Simulation summary

crystal	symmetry	system	theory	remark	result
Al2Ga6Te3Se3S2	Pm, monoclinic	at 1.5 GPa	PBE+D3(BJ)	-	hole mass (harmonic mean over directions) 0.233 m_e
InAuS3	C2/c, monoclinic	-1.2% biaxial strain in the (100) plane	DFT (PBEsol)	-	hole mass (harmonic mean over directions) 2.394 m_e
Pb2TiSnO6	P4/mmm, tetragonal	on the lattice of Ba2TiSnO6	optB88-vdW	-	hole mass (harmonic mean over directions) 1.473 m_e
MgGe3O4	P4mm, tetragonal	-	rev-vdW-DF2	-	hole mass (harmonic mean over directions) 1.281 m_e
Sn2Hf2S7Se	P3m1, trigonal	-	DFT (LDA)	-	hole mass (harmonic mean over directions) 0.528 m_e
Sr3Si2As4	C2/c, monoclinic	-	DFT (r2SCAN)	-	hole mass (harmonic mean over directions) 0.404 m_e
CuPt-ordered In0.5Ga0.5P	-	+0.75% biaxial strain in the (0001) plane	DFT (PBEsol)	-	hole mass (harmonic mean over directions) 0.124 m_e
Cu2InScO4	P-31m, trigonal	+3% uniaxial strain along [0001]	DFT (PBEsol)	-	hole mass (harmonic mean over directions) 2.834 m_e
HfZrS3Se	P3m1, trigonal	+2% uniaxial strain along [0001]	r2SCAN+rVV10	-	hole mass (harmonic mean over directions) 0.330 m_e; energy relative to the unstrained cell 0.806 meV/atom; uniaxial stress, positive in tension 0.610 GPa
GaS	P6_3mc, hexagonal	+2.25% shear strain between [1-100] and [11-20]	r2SCAN+rVV10	-	hole mass (harmonic mean over directions) 0.426 m_e
Sc4InN5	Immm	+1.5% biaxial strain in the (100) plane, other dimensions held	DFT (PBEsol)	-	hole mass (harmonic mean over directions) 0.482 m_e; energy relative to the unstrained cell 7.568 meV/atom; mean in-plane stress, positive in tension 7.131 GPa
YLu2ScO6	R3, rhombohedral	+1% biaxial strain in the (11-20) plane	DFT (PBEsol)	doubtful	hole mass (harmonic mean over directions) 1.211 m_e
Bi2Ga2Al2S9	Pbam, orthorhombic	-	DFT (PBEsol)	-	hole mass (harmonic mean over directions) 1.860 m_e
HgC2Se2	Pc	-	RPBE	-	hole mass (harmonic mean over directions) 1.057 m_e
LiAuI4	P2_1/c, monoclinic	+0.5% biaxial strain in the (001) plane	PBE+D3(BJ)	doubtful	hole mass (harmonic mean over directions) 1.003 m_e
ordered W0.75Mo0.25O3	P4mm, tetragonal	at 8 GPa	DFT (PBE)	doubtful	hole mass (harmonic mean over directions) 1.621 m_e